An O atom (in a molecule with no bond to the surface; bonded to C; one of 2 alike) of intact adsorbed CoCp(CO)2 on α-cristobalite SiO₂ (101) with silanol number αOH = 4.9 nm⁻² (single silanols) (θ = 0.61 nm⁻²) was studied in r²SCAN ΔSCF on r²SCAN+rVV10 geometries (remark: its lab check passed, but had no case like this), where its O 1s core-level binding energy (CLBE, from the surface's pre-adsorption vacuum level, aligned to one measured peak) equals 539.42 eV, its O 1s binding energy shift relative to the substrate peak equals 1.45 eV, its O 1s initial-state shift vs. the substrate line equals 1.98 eV and its final-state contribution to the O 1s core-level shift relative to the substrate peak equals -0.53 eV.